Computed values

r²SCAN predicts that substitutional hafnium on the titanium site (site 1 of 3) in hexagonal MoTiN2 [#174] (16.7% Hf) has a density of states within about 0.4 eV of the Fermi level of 0.170 states/eV per atom. PW91 gives monoclinic ZnMg3Cd4Se3Te5 [#6] a hole mass (harmonic mean over directions) of 0.293 m_e.